Computed values

## near-interface oxygen vacancy in the a-HfO2/a-SiO2 stack with 2 La substituted for 2 Hf next to the vacancy, distance from interface 1 into the amorphous HfO2: 2.7 Å
TASK results
remark: one site in one model; the glass itself may hold the carrier; includes a wider rearrangement of the stack; involves a charge at which the stack's own anions bond to each other; the same calculation in HSE06 missed its lab check
+2/0 trap level above the valence band edge of amorphous HfO2: 0.49 eV